First-principles data

At the DFT (r2SCAN) level, the v_Zn[0] defect (site 4 of 6) in Zn3SSe2 [P3m1, trigonal] (36-atom supercell) shows an average outward movement of the atoms coordinating the defect site of 0.013 Å and a maximum change in position of a host atom of 0.146 Å.

According to DFT (r2SCAN), the v_Mg[0] defect (site 2 of 3) in Mg5HfAg4 [P4/mmm, tetragonal] (40-atom supercell) has an average outward movement of the atoms coordinating the defect site of -0.071 Å and a maximum change in position of a host atom of 0.181 Å.

At the DFT (PBEsol) level, the v_P[0] defect (next to 7 Co and 2 Nb) in Nb2Co12P7 [P-6, hexagonal] (42-atom supercell) shows an average outward movement of the atoms coordinating the defect site of -0.058 Å and a maximum change in position of a host atom of 0.118 Å.

According to DFT (r2SCAN), a neutral Hf vacancy (site 1 of 4) in Hf6Zr2CN7 [Pmmm] (32-atom cell) has an average outward movement of the atoms coordinating the defect site of 0.089 Å and a maximum change in position of a host atom of 0.101 Å.

According to DFT (r2SCAN), the As_Nb[0] defect (site 2 of 2) in Nb4AlC2As [P-6m2, hexagonal] (32-atom supercell) has an average outward movement of the atoms coordinating the defect site of 0.038 Å and a maximum change in position of a host atom of 0.300 Å.

At the DFT (r2SCAN) level, the v_Sb[0] defect (site 2 of 4) in In2AlPSb2 [P3m1, trigonal] (48-atom supercell) shows an average outward movement of the atoms coordinating the defect site of -0.264 Å and a maximum change in position of a host atom of 0.478 Å.

According to hybrid DFT (HSE06), the v_Y[0] defect in Y2ZrO5 [C2/c, monoclinic] (32-atom supercell) has an average outward movement of the atoms coordinating the defect site of 0.315 Å and a maximum change in position of a host atom of 0.889 Å.

According to DFT (PBEsol), the Ni_Cu[0] defect in Co2NiCuAl4 [P4/mmm, tetragonal] (32-atom supercell) has an average outward movement of the atoms coordinating the defect site of -0.025 Å and a maximum change in position of a host atom of 0.025 Å.

According to DFT (r2SCAN), the Ga_Pt[0] defect in ScPtGa [P-6m2, hexagonal] (36-atom supercell) has an average outward movement of the atoms coordinating the defect site of -0.009 Å and a maximum change in position of a host atom of 0.193 Å.

At the DFT (r2SCAN) level, the Va_Te[0] defect (next to 1 Sn and 3 V) in V3CrSnTe8 [R3m, rhombohedral] (26-atom supercell) shows an average outward movement of the atoms coordinating the defect site of -0.001 Å and a maximum change in position of a host atom of 0.341 Å.

At the DFT (r2SCAN) level, the Ni_Ga[0] defect (12-fold site) in YNi4Ga6 [P-6m2, hexagonal] (33-atom supercell) shows an average outward movement of the atoms coordinating the defect site of -0.044 Å and a maximum change in position of a host atom of 0.108 Å.

At the DFT (r2SCAN) level, the Mo_Y[0] defect (site 1 of 2) in Y3MoC3 [Cmcm, orthorhombic] (28-atom supercell) shows an average outward movement of the atoms coordinating the defect site of -0.139 Å and a maximum change in position of a host atom of 0.333 Å.